Calculated properties

Task: estimate the DD-PBE0 on HSE06 geometries result for the Al-Al pair (AlSi–AlSi) in 3C-silicon carbide (space group F-43m) (3C polytype, charge -1, spin 1/2, about C2v symmetry, nucleus: Si with 4 C at 1.83 to 1.89 Å, 1.83 Å from the atom with the most spin, mean of 2 alike) (remark: the isotropic part lacks core polarization).
Answer: A_iso(²⁹Si) 19.3 MHz and ²⁹Si dipolar hyperfine coupling T (A∥ = a_iso + 2T) -0.13 MHz

Task: estimate the r²SCAN on HSE06 geometries result for the Se-Pt pair (SeSi–PtSi) in c-silicon (charge +1, spin 1/2, about C1 symmetry, nucleus: Si with 4 Si at 2.35 to 2.36 Å, 5.97 Å from the atom with the most spin) (remark: sensitive to the k-mesh; rough, as it's sensitive to the k-mesh; the isotropic part lacks core polarization).
Answer: A_iso(²⁹Si) -26.5 MHz and ²⁹Si dipolar hyperfine coupling T (A∥ = a_iso + 2T) -3.63 MHz